Simulation summary

Calculations on gaseous Ti(SiH3)(NMe2)3 with PBE0-D3(BJ) yield a Ti-L bond length (L bound through Si) of 2.607 Å, a Ti-L bond length (L bound through N) of 1.878 Å, an IAO partial charge of the central Ti atom of 1.17 e and a Q_Bader of the central Ti of 1.93 e.
Calculations on the reaction TiCl4(g) + SiH4(g) → Ti(SiH3)Cl3(g) + HCl(g) with ωB97X-D3(BJ) yield a Ti–Si internuclear separation for the new bond in the first-listed product of 2.51 Å, a Mayer bond order of the new Ti-Si bond in the first product of 0.97, a q_Hirshfeld(Ti) in product 1 of 0.35 e, a length of the newly formed H–Cl bond in the second product of 1.28 Å and a Mayer bond order (MBO) of the newly formed H–Cl bond in the second product of 0.99.
With ωB97X-D3(BJ), we obtain for the reaction TiI4(g) + SiH4(g) → Ti(SiH3)I3(g) + HI(g) a Ti–Si internuclear separation for the new bond in the first-listed product of 2.50 Å, a Mayer bond order of the new Ti-Si bond in the first product of 0.95, a q_Hirshfeld(Ti) in product 1 of 0.18 e, a length of the newly formed H–I bond in the second product of 1.61 Å and a Mayer bond order (MBO) of the newly formed H–I bond in the second product of 0.99.
Calculations on gaseous Ti(SiCl3)Cl3 (name: trichloro(trichlorosilyl)titanium) with ωB97X-D3(BJ) yield a titanium–silicon distance of 2.498 Å, a distance from central Ti to ligand Cl of 2.160 Å, a Cl–Ti–Cl valence angle of 119 deg and a ∠Cl–Ti–Si of 97 deg.
With ωB97X-D3(BJ), we obtain for the reaction TiBr4(g) + SiH4(g) → Ti(SiH3)Br3(g) + HBr(g) a Ti–Si internuclear separation for the new bond in the first-listed product of 2.50 Å, a Mayer bond order of the new Ti-Si bond in the first product of 0.96, a q_Hirshfeld(Ti) in product 1 of 0.27 e, a length of the newly formed H–Br bond in the second product of 1.42 Å and a Mayer bond order (MBO) of the newly formed H–Br bond in the second product of 0.99.
Calculations on the gas-phase silylation Ti(N(CH3)2)2Cl2 + SiH4 → Ti(N(CH3)2)(SiH3)Cl2 + HN(CH3)2 with ωB97X-D3(BJ) yield a Ti–Si internuclear separation for the new bond in the first-listed product of 2.51 Å, a Mayer bond order of the new Ti-Si bond in the first product of 0.96, a q_Hirshfeld(Ti) in product 1 of 0.37 e, a length of the newly formed H–N bond in the second product of 1.01 Å and a Mayer bond order (MBO) of the newly formed H–N bond in the second product of 0.98.